r2SCAN with semicore states predicts that a Zn atom (bonded to 4 O at 1.93 to 2.06 Å) in amorphous InGaZnO_x (In/Ga/Zn molar ratio 5/1/3) (defect-free, quenched sample 3) (remark: such values missed their lab check; a learned potential made the glass) has a QCC C_Q for Zn-67 of 10.0 MHz.
r2SCAN gives a Zn atom (bonded to 4 O at 1.94 to 2.06 Å) in amorphous InGaZnO_x (In/Ga/Zn molar ratio 4/2/3) (defect-free, quenched sample 3) (remark: such values missed their lab check; a learned potential made the glass) a QCC C_Q for Zn-67 of 27.7 MHz and a η<sub>Q</sub> of 0.43.
LAK on r2SCAN geometries gives a Zn atom (bonded to 4 O at 1.88 to 2.06 Å) in amorphous In-Ga-Zn oxide (In:Ga:Zn = 2:2:1) (defect-free, quenched sample 7) (remark: such values missed their lab check; a learned potential made the glass) a QCC C_Q for Zn-67 of 23.9 MHz.
LAK on r2SCAN geometries predicts that a Zn atom (bonded to 4 O at 1.91 to 2.02 Å) in amorphous ternary oxide containing indium and zinc in a mole ratio of 1 to 1 (defect-free, quenched sample 3) (remark: such values missed their lab check; a learned potential made the glass) has a QCC C_Q for Zn-67 of 11.4 MHz.